Calculated properties

N vacancy close to the Si3N4/Al0.25Ga0.75N interface for the two polar orientations of Al0.25Ga0.75N, 0.8 Å into the Al0.25Ga0.75N from interface 2, the N face, (000-1), of Al0.25Ga0.75N against Si3N4, total charge +1, reaction: the N vacancy + H2 → 2 H on its cations by HISS (remark: one path at one site in one model; the start was held apart, and is no minimum; the H2 is bound to the site; the path dips below its end; not checked against measurements) → ΔE = E_final − E_initial -1.48 eV
cubic Y2O3, N-Ca pair (N_O–Ca_Y), in its lowest form at each charge by r²SCAN (remark: not checked against measurements) → relaxation volume for q = +2, EF at the VBM 8.4 Å3, relaxation volume for q = +2, EF at the CBM 17.1 Å3
zinc-blende CdTe (F-43m, no. 216), Ru on the Cd site (Ru_Cd), net spin 0 μB at charge +2 and 1 μB at charge +1 by HISS (remark: such values missed their lab check) → classical (Franck-Condon) emission energy for radiative electron capture at charge +2 1.38 eV, E_abs for hole photoemission to the valence band from q = +2 (vertical) 0.47 eV
hydroxylated hexagonal La2O3(0001), with 10.0 OH per nm², reaction O-TaCl4* + H2O → O-TaCl3(OH)* + HCl (co-reactant's ligand exchange; following O-H* + TaCl5 → O-TaCl4* + HCl; the grafted Ta is bonded to two O of the surface; one surface proton has also moved), 1.20 nm² cell by transition-state theory on HSE06-D3(BJ)//r2SCAN+rVV10 (remark: r2SCAN+rVV10 missed its lab check on barriers; a lower path may exist; the products lie above the transition state; the saddle may be that of another motion) → base-10 logarithm of the rate constant (s⁻¹) at 300 °C, with the adsorbed state as the initial state 7.9, base-10 logarithm of the rate constant (s⁻¹) at 400 °C, with the adsorbed state as the initial state 8.8
beta-PbF2 (111), ligand transfer F* + Si(CH3)4 → CH3* + SiF(CH3)3, which hands CH3 to a top Pb atom (originally bonded to 7 F), 1.35 nm² cell by ωB97M-V//r2SCAN+rVV10 (remark: r2SCAN+rVV10 missed its lab check on barriers; a lower path may exist; a surface atom is also pulled from its site) → activation energy Ea, referenced to the adsorbed state 1.87 eV, ETS relative to the separated reactants 1.44 eV, overall barrier including desorption (largest rise from any state to a later one) 1.87 eV
tetragonal ordered Ga0.5Al0.5Sb (P-4m2, no. 115), Ni interstitial (Ni_i), an ordered alloy by r2SCAN+rVV10 (remark: a lower state may be missing) → unpaired electron count at charge +1 1, unpaired electron count at charge 0 0.0, μ_Ni in the PAW sphere at defect charge state q = +1 0.33 Bohr magnetons
monolayer graphene in vacuum, one impact of a neutral 25 eV Cl atom, incident along the normal, on a line that passes 1.10 Å from C at the top and 1.11 Å from C at the top, slab at 0 K, depths below the host's highest atom, negative above it by r2SCAN molecular dynamics (remark: one trajectory, not a mean) → nearest-neighbor distance of the projectile at t = 0.8 fs 3.44 Å, nearest-neighbor distance of the projectile at t = 6 fs 2.85 Å, nearest-neighbor distance of the projectile at t = 11.3 fs 2.29 Å, nearest-neighbor distance of the projectile at t = 17.7 fs 1.77 Å, nearest-neighbor distance of the projectile at t = 23.3 fs 1.53 Å, nearest-neighbor distance of the projectile at t = 26.9 fs 1.52 Å
Zn2SnO4 (P4122) with a 3.12% In fraction on the Zn sublattice (7.7×10²⁰ cm⁻³), periodic array of neutral dopants, site beside 6 O, at the undoped r2SCAN lattice, site symmetry 2 by r²SCAN (remark: the same calculation in HSE06 missed its lab check; another form is close in energy, and other methods may prefer it) → relative SOC correction to m_opt for the undoped host with rigid bands at the same electron concentration n 0.0 %
amorphous GeSe, reaction Ge-Se + CH3OH → Ge-OCH3 + H-Se of one molecule with one Ge-Se bond, at one 2.42 Å bond picked as typical, with the attacked Ge bonded to 3 Se and 1 Ge, and the leaving Se to 2 Ge at an angle of 93° to the bond by PBE0-D3(BJ) on r2SCAN+rVV10 geometries (remark: barely checked against measurements; a learned potential made the glass; probably about 0.2 eV too low, to judge by coupled cluster on molecules; leaves out any barrier to the bond's final parting; a higher saddle may lie on the way) → saddle-point energy (isolated molecule + pristine glass taken as zero) 2.68 eV, activation barrier ΔE‡ referenced to the molecule's most stable precursor state at the bond 1.65 eV
ordered Hf0.5Zr0.5O2 (P-1, no. 2), Re on the Zr site (Re_Zr), an ordered alloy by DD-RSH-CAM → Re–O nearest-neighbour bond length for charge 0 1.96 Å, Re off-site displacement, q = 0 0.24 Å, Re–O nearest-neighbour bond length for charge -1 2.01 Å, Re off-site displacement, q = -1 0.35 Å, Re–O nearest-neighbour bond length for charge -2 2.00 Å, Re off-site displacement, q = -2 0.42 Å
F diffusion into the Si/Ti-terminated TiSi(210) surface, axes b < c < a, the most weakly bound atom of an adsorbed layer of 10.3 F atoms/nm² (10 per cell), with the others left on the surface, from its most stable site up to 2.15 Å deep to that 2.15 to 4.3 Å deep by BEEF-vdW on rescaled rev-vdW-DF2 geometries (remark: not checked against measurements; metastable, as a structure with a displaced host atom lies over 1 eV lower; not the effective barrier, as the route passes a lower minimum that would trap the atom) → saddle-point energy relative to the initial site, ZPE not included 0.88 eV
gaseous Nb(iPr)Cl4, name: tetrachloro(isopropyl)niobium by G0W0@ωB97X-D3(BJ)//ωB97X-D3(BJ) (remark: not checked against measurements) → negative of the energy of occupied level 7 relative to vacuum, counted from the highest, degenerate levels grouped 12.9 eV, negative of the energy of occupied level 8 relative to vacuum, counted from the highest, degenerate levels grouped 13.2 eV, negative of the energy of occupied level 9 relative to vacuum, counted from the highest, degenerate levels grouped 13.4 eV, negative of the energy of occupied level 10 relative to vacuum, counted from the highest, degenerate levels grouped 13.6 eV, negative of the energy of occupied level 11 relative to vacuum, counted from the highest, degenerate levels grouped 14.0 eV, negative of the energy of occupied level 12 relative to vacuum, counted from the highest, degenerate levels grouped 14.3 eV
cubic IrAl (Pm-3m, no. 221), V_Ir–Br complex by r2SCAN+rVV10 on rescaled r2SCAN geometries (remark: not checked against measurements; the real crystal is probably full of vacancies, unlike this ideal one; the small cell strains the interstitial, raising its energy) → base-10 logarithm of the number of vacancies per host atom needed to bind half of the bromine atoms at 100 °C -75.3, base-10 logarithm of the number of vacancies per host atom needed to bind half of the bromine atoms at 400 °C -42.1, base-10 logarithm of the number of vacancies per host atom needed to bind half of the bromine atoms at 800 °C -26.7
one Br atom on a free-standing h-BN sheet, one layer thick, with a Stone–Wales bond-rotation defect, the relaxed defect's two sides differ, and one is called the upper, at the transition state for passing through by r2SCAN+rVV10 (remark: bonds of the sheet break open; new bonds form within the sheet; the guest pulls one of the sheet's atoms from its place; the atom heals the defect) → net spin magnetic moment μs 1 Bohr magnetons
Sc- and P-codoped o-Hf0.5Zr0.5O2 (Pca2₁), Sc at 6.25% and P at 6.25% of the cation sublattice, stress-free, one quasi-random Hf14Zr14Sc2P2O64 cell, single domain, axis 1 the long one and 3 along the polarization as counted from fluorite by LDA (remark: not checked against measurements; linear only in small strains) → elastic stiffness C44 82 GPa, elastic stiffness C55 74 GPa, elastic stiffness C66 112 GPa
reaction of the HF2⁻ anion with Si(OH)2F–OSi(OH)3 (model compound for SiO2) that cleaves the Si–O linkage in water, no further explicit waters, etchant at 1 mol/L, associative path by B3LYP-D4/C-PCM (remark: this method missed its lab check; with so few waters the barrier may be far off) → free energy difference at 25 °C between the two points that fix the ωB97M-V barrier (upper minus lower) 31.0 kJ/mol